HSE06 hybrid DFT gives orthorhombic CaBiO(CO3)F (space group Pca21, #29) a computed smallest valence-to-conduction band separation at the same k-point of 4.16 eV.
HSE06 hybrid DFT gives monoclinic Cd4(SH)S3Br (space group P21/m, #11) a computed smallest valence-to-conduction band separation at the same k-point of 2.57 eV and a bandgap calculated with spin–orbit coupling (SOC) of 2.54 eV.
HSE06 hybrid DFT gives tetragonal Mg4TeSe3 (space group P4/nmm, #129) a computed smallest valence-to-conduction band separation at the same k-point of 2.09 eV.
HSE06 hybrid DFT predicts that orthorhombic Be8BCl3F16 (space group Imm2, #44) has a computed smallest valence-to-conduction band separation at the same k-point of 6.49 eV.
HSE06 hybrid DFT gives orthorhombic WFeAl2Si2 (space group F222, #22) a computed smallest valence-to-conduction band separation at the same k-point of 1.59 eV and a bandgap calculated with spin–orbit coupling (SOC) of 1.36 eV.
HSE06 hybrid DFT gives monoclinic Zn2Ge2AsP3 (space group C2, #5) a computed smallest valence-to-conduction band separation at the same k-point of 1.94 eV and a bandgap calculated with spin–orbit coupling (SOC) of 1.76 eV.
HSE06 hybrid DFT predicts that Ba3AlBi3 (space group Cmce) has a computed smallest valence-to-conduction band separation at the same k-point of 0.76 eV and a bandgap calculated with spin–orbit coupling (SOC) of 0.20 eV.
HSE06 hybrid DFT gives ThHfO4 (space group P2/c) a computed smallest valence-to-conduction band separation at the same k-point of 6.47 eV and a bandgap calculated with spin–orbit coupling (SOC) of 6.30 eV.
HSE06 hybrid DFT predicts that monoclinic Y2Be2SiO7 (space group P21, #4) has a computed smallest valence-to-conduction band separation at the same k-point of 6.27 eV.
HSE06 hybrid DFT gives monoclinic Ag2In2TeSe3 (space group C2, #5) a computed smallest valence-to-conduction band separation at the same k-point of 0.92 eV and a bandgap calculated with spin–orbit coupling (SOC) of 0.81 eV.
HSE06 hybrid DFT gives tetragonal hafnium germanate (space group I41/amd, #141) a computed smallest valence-to-conduction band separation at the same k-point of 6.19 eV.
HSE06 hybrid DFT gives AgHF2 (space group P-6m2) a computed smallest valence-to-conduction band separation at the same k-point of 3.96 eV and a bandgap calculated with spin–orbit coupling (SOC) of 3.38 eV.
HSE06 hybrid DFT gives monoclinic tribarium tungstate (space group Cc, #9) a computed smallest valence-to-conduction band separation at the same k-point of 4.21 eV.
HSE06 hybrid DFT gives cubic Cs2Pr6MgBr20 (space group Fm-3m, #225) (remark: 4f levels left out) a computed smallest valence-to-conduction band separation at the same k-point of 1.57 eV and a bandgap calculated with spin–orbit coupling (SOC) of 1.35 eV.
HSE06 hybrid DFT predicts that orthorhombic bismuth thiophosphate (space group Ibca, #73) has a computed smallest valence-to-conduction band separation at the same k-point of 2.29 eV and a bandgap calculated with spin–orbit coupling (SOC) of 1.87 eV.
HSE06 hybrid DFT predicts that tetragonal NbV3O10 (space group P-4m2, #115) has a computed smallest valence-to-conduction band separation at the same k-point of 2.61 eV and a bandgap calculated with spin–orbit coupling (SOC) of 2.61 eV.